Computed values

Crystal  Space group  Method  Largest magnetic moment from the spin density integrated over an atomic sphere [Bohr magnetons]
Cr2MoV3  #123  DFT (r2SCAN)  1.68